Crystal, Space group, Functional, Result
ZrCo3B2, P6/mmm, r2SCAN+rVV10, density 7.95 g cm⁻³; energy relative to the most stable decomposition products 54 meV atom⁻¹; cohesion energy 6.08 eV/atom; Fermi-level density of states 0.49 per eV per atom
Zr2TaC3, Immm, r²SCAN, shear elastic modulus 201 GPa; tensile modulus 482 GPa